V$_4$CuLiO$_{12}$ (C2, No. 5) was studied in r2SCAN, where its mean Bader basin volume (Li) equals 3.2 Å³, its mean Bader basin volume (Cu) equals 7.6 Å³, its mean Bader basin volume (V) equals 7.4 Å³ and its mean Bader basin volume (O) equals 15.8 Å³.

hexagonal β-copper(I) thiocyanate was studied in r2SCAN, where its mean Bader basin volume (Cu) equals 14.0 Å³, its mean Bader basin volume (C) equals 11.7 Å³, its mean Bader basin volume (N) equals 21.3 Å³ and its mean Bader basin volume (S) equals 20.9 Å³.